{"compound": "O in a subsurface interstitial site of stepped Ir(211)", "system": "1.4 O atoms/nm², lowest-energy site 2.15–4.3 Å below the surface", "method": "rev-vdW-DF2", "frozen-host frequency of the lowest-lying of the three vibrational modes of the oxygen atom [cm^-1]": 596, "frequency ν of the second stiffest of the three localized O modes with the host held fixed [cm^-1]": 629, "highest of the three vibrational frequencies of O (host atoms fixed) [cm^-1]": 671}